Calculated properties

crystal & theory & breaking Ir-C bond distance at the TS [Å] & magnitude of the imaginary frequency at the transition state in the rigid-slab approximation [1/cm] & q$_{Bader}$(ads) at the TS [e] & zero-point energy contribution to the forward activation barrier [eV] \\
\hline
the reaction Ir(CH2CHCH2)(CH2CHCH)* → Ir(CH2CHCH2)* + CH2CHCH* on Ir(100) & rev-vdW-DF2 & 2.65 & 198 & -0.10 & -0.02 \\